Computed values

At the hybrid DFT (HSE06) level, SiSe (space group P63mc, hexagonal) shows a net magnetization of 0.00 μ_B/atom. According to DFT (r2SCAN), LuBiCl6 (space group R3, rhombohedral) has an enthalpy of formation of -1.86 eV per atom. According to DFT (r2SCAN), the (310) surface of Li3AgTa2Nb2O12 (space group Pn-3, cubic) (remark: perhaps lowered by a distortion) has a surface formation energy of 1.34 J m-2. According to DFT (r2SCAN), Cu4Zn3Al (space group R-3m, rhombohedral) has a density of 7.91 g/cm³, an energy relative to competing phases of 18 meV per atom, a crystal binding energy relative to isolated atoms of 3.09 eV per atom and a Fermi-level density of states of 0.21 per eV per atom. At the r2SCAN+rVV10 level, Be3PtTe4 (space group P42/mmc) shows a mean atomic volume of 23.3 Å^3/atom. According to DFT (r2SCAN), Li4Al20O31 (space group R3, rhombohedral) has a shear modulus of elasticity of 128 GPa and a tensile modulus of 318 GPa. At the DFT (r2SCAN) level, Ca2CdBi2 (space group Pm) shows a calculated lowest direct bandgap of 0.08 eV. According to r2SCAN+U, Hf3V4O16 (space group P-4m2, tetragonal) (NSP calculation) has a compression modulus of 167 GPa. At the r2SCAN, Reuss's bound at 300 K level, Mg6GaO8 (space group Fm-3m) shows a Reuss bulk modulus K_R at 300 K (r2SCAN) of 138.6 GPa. At the r2SCAN+rVV10 level, the (021) surface of Cs6SBr (space group C2/m, monoclinic) shows a surface formation energy of 0.14 J m-2. At the hybrid DFT (HSE06) level, Li7I8 (space group C2/m) shows a calculated energy gap of 2.55 eV. At the DFT (r2SCAN) level, YGaAl (space group P63/mmc, hexagonal) shows a mean atomic volume of 20.7 Å^3/atom.